Simulation summary

Formula & Space group & Case & Functional & Remark & Result \\
\hline
C15 W2Hf & - & uniaxially strained by +3% along [111] & DFT (PBE) & - & N(E) within ~0.2 eV of EF 0.430 states/eV per atom; strain energy per atom 13.46 meV atom⁻¹; uniaxial stress (tension positive) 7.950 GPa \\
GeGa2Te4 & R-3m & +3% uniaxial strain along [0001] & optB86b-vdW & - & N(E) within ~0.2 eV of EF 0.376 states/eV per atom \\
TiPtSi2 & Pmn21 & -0.75% biaxial strain in the (001) plane & optB88-vdW & - & N(E) within ~0.2 eV of EF 0.425 states/eV per atom \\
CaCu5-type Cu5Y & - & -1.5% (0001) biaxial strain & optB88-vdW & doubtful: the average over energy may be far from the value at the Fermi level itself, and can even change the other way & N(E) within ~0.2 eV of EF 0.502 states/eV per atom \\